Simulation summary

Formula & System & Theory & Remark & (+1/0) charge transition level above the VBM of 4H-SiC [eV] \\
\hline
O occupying one C site near the interface between (11$\bar{2}$0)-oriented 4H-SiC and its SiO$_{2}$ overlayer & 2.5 Å on the 4H-SiC side of interface 1 & TASK & one site in one model; the same calculation in HSE06 missed its lab check & 0.98 \\